Calculated properties

NiAl (I41/amd), Au substituting for Ni, 1 in 18 / r²SCAN / density of states within about 0.4 eV of the Fermi level 0.246 states/eV per atom
Sc9ZrAl2 (P4/mmm, no. 123), Cd(Al) center, 1 in 4 / HSE / density of states within about 0.4 eV of the Fermi level 0.916 states/eV per atom
Ca2Pd3Ag (R-3m, no. 166) / HSE / density of states within about 0.4 eV of the Fermi level 0.303 states/eV per atom
Nb2Se (P4/nmm) / LDA / density of states within about 0.4 eV of the Fermi level 0.620 states/eV per atom
HfPt6Ag (P4/mmm), neutral Hf vacancy, 32-atom cell / r²SCAN / density of states within about 0.4 eV of the Fermi level 0.820 states/eV per atom
Ag2Cu7 (C2/m, no. 12), neutral Va(Cu) center (next to 3 Ag and 9 Cu), 27-atom cell / HSE / density of states within about 0.4 eV of the Fermi level 0.234 states/eV per atom
Ti6MoCo5 (Immm, no. 71), Hf(Ti) center (8-fold site), 1 in 12 / OFR2 / density of states within about 0.4 eV of the Fermi level 0.675 states/eV per atom / spin polarisation near the Fermi level 41.65 % / net spin moment of the cell 5.97 μB / largest spin moment on one atom 0.982 μB
V5Mn6Al (Immm) / mBEEF (remark: doubtful) / density of states within about 0.4 eV of the Fermi level 0.482 states/eV per atom / spin polarisation near the Fermi level 14.86 % / largest spin moment on one atom 2.934 μB
W2MoVS8 (Imm2) / GFN1-xTB (tight binding) (remark: doubtful: it relaxed to a cell whose proportions differ from the given one's by over 8%) / density of states within about 0.4 eV of the Fermi level 0.481 states/eV per atom
Zr2Ti3CrN6 (P-1) / HSE / density of states within about 0.4 eV of the Fermi level 0.291 states/eV per atom / spin polarisation near the Fermi level -16.85 % / largest spin moment on one atom 2.465 μB
MgPd14Sb (P4/mmm, no. 123) / GGA-PBEsol / density of states within about 0.4 eV of the Fermi level 1.148 states/eV per atom
TaSn2SSe5 (P3m1, no. 156), neutral Va(Se) center (site 4 of 5), 36-atom cell / rVV10 / density of states within about 0.4 eV of the Fermi level 0.319 states/eV per atom
In2BPAs2 (Imm2, no. 44) / HSEsol / density of states within about 0.4 eV of the Fermi level 0.021 states/eV per atom
Ni2Ag2Cu2Al9 (P3m1, no. 156) / GGA-PBEsol / density of states within about 0.4 eV of the Fermi level 0.236 states/eV per atom
NbW2Mo (Fm-3m, no. 225), Ta(Nb) center, 12.5% Ta / GGA-PBEsol / density of states within about 0.4 eV of the Fermi level 0.476 states/eV per atom
SrCa8Pd6 (R-3) / rev-vdW-DF2 / density of states within about 0.4 eV of the Fermi level 0.450 states/eV per atom
MoAs2 (C2/m, no. 12), Al(Mo) center, 1 in 12 / LDA / density of states within about 0.4 eV of the Fermi level 0.424 states/eV per atom
MoCo3Si4 (R3), Al substituting for Si (next to 6 Co, 1 Mo and 6 Si), 1 in 16 / HSE / density of states within about 0.4 eV of the Fermi level 0.376 states/eV per atom
La6NSe3S2 (C2/m) / GGA-PBEsol / density of states within about 0.4 eV of the Fermi level 0.444 states/eV per atom
Ca3Pd2Ag (P4/mmm, no. 123), Cu(Ag) center, 1 in 4 / GGA-PBEsol / density of states within about 0.4 eV of the Fermi level 0.405 states/eV per atom
Hf2Se3Te (C2/m, no. 12), I(Te) center, 1 in 4 / r2SCAN+D3(BJ) / density of states within about 0.4 eV of the Fermi level 0.244 states/eV per atom
Hf3ZrIr4Ni4 (Cm) / GGA-PBEsol / density of states within about 0.4 eV of the Fermi level 0.726 states/eV per atom / energy of mixing from HfIrNi and ZrIrNi in the Cmcm structure 0.240 meV/atom
Ca2RhIn3 (P6_3/mmc, no. 194) / BEEF-vdW / density of states within about 0.4 eV of the Fermi level 0.518 states/eV per atom
Co3Pd5Ni2 (P3m1, no. 156) / WC / density of states within about 0.4 eV of the Fermi level 1.231 states/eV per atom / spin polarisation near the Fermi level -59.58 % / largest spin moment on one atom 1.966 μB
K2N2F (P-1, no. 2), C(N) center, 1 in 14 / HISS (remark: doubtful: the cell isn't fully relaxed) / density of states within about 0.4 eV of the Fermi level 0.168 states/eV per atom
Mg8Ag6AlGa (I4/mmm, no. 139) / r²SCAN / density of states within about 0.4 eV of the Fermi level 0.282 states/eV per atom
Ta2Ru3 (I4/mmm, no. 139), neutral Va(Ta) center, 25-atom cell / GGA-PBEsol (remark: doubtful: the average over energy may be far from the value at the Fermi level itself, and can even change the other way) / density of states within about 0.4 eV of the Fermi level 0.752 states/eV per atom
Zr6PdTe2 (P31m, no. 157), neutral Pd(Zr) center (12-fold site), 27-atom cell / OFR2 / density of states within about 0.4 eV of the Fermi level 0.717 states/eV per atom
V4W3 (I4/mmm) / r2SCAN+SOC / density of states within about 0.4 eV of the Fermi level 1.023 states/eV per atom
Nb3Zn (Pm-3n, no. 223), Hg(Zn) center, 1 in 8 / r2SCAN+SOC / density of states within about 0.4 eV of the Fermi level 1.163 states/eV per atom
TiTa2AlC2 (P6_3/mmc, no. 194), neutral Va(Ta) center, 48-atom cell / GGA-PBEsol / density of states within about 0.4 eV of the Fermi level 0.312 states/eV per atom
Mg2YSi2 (P2/m, no. 10), Sn(Si) center, 1 in 12 / r²SCAN / density of states within about 0.4 eV of the Fermi level 0.315 states/eV per atom